Q: What does AM05 give for Pb$_{In}$ in Sc$_{2}$InAlN$_{4}$ (space group P2/m) (1 of 4 replaced)?
A: The computed largest gap near E$_{F}$ is 1.270 eV and the computed gap between the highest occupied and lowest unoccupied levels is 0.000 eV.

In experiments on undoped MgTe (phase not stated), the band gap is 3.5 eV (approximate value).
Task: estimate the LDA result for neutral V$_{Te}$ in MgTe (magnesium telluride) (space group P6$_{4}$22) (24-site supercell).
Answer: computed largest gap near E$_{F}$ 0.513 eV and computed gap between the highest occupied and lowest unoccupied levels 0.513 eV